When Ta3MoRu10Co2 (space group I4/mmm) is calculated with SevenNet-0 (machine-learned potential), the polycrystalline shear wave velocity is 1.706 km/s and the Debye characteristic temperature from elastic data is 237.0 K.
We ran DFT (PBEsol) on the point defect Cd<sub>Zn</sub> (6-fold site) in hexagonal ScZn<sub>2</sub> (space group P6<sub>3</sub>/mmc) (site fraction 1/24) and found that its density of electronic states g(E) within roughly 0.4 eV on either side of the Fermi level is 0.858 states/eV per atom.
When I substituting for Te in Ba2AuTe2F2 (space group P-4m2) (1 in 8) is calculated with DFT (r2SCAN), the ΔE<sub>sub</sub> is -1.37 eV.
When the point defect Al<sub>Ni</sub> in spinel nickel germanate (site fraction 1/8) is calculated with PBEsol+DMFT, the maximum long-time d-shell magnetic moment in the paramagnetic phase is 1.882 μ_B and the largest unscreened (instantaneous) d-shell local moment is 1.915 μ_B.